DFT results

CCSD(T)//ωB97X-D3(BJ) predicts that the appearance of H⁺ from gaseous CHClI2 under electron impact (co-products: CClI2 + 2 e⁻) has a thermodynamic energy threshold E_thr at 0 K of 17.48 eV.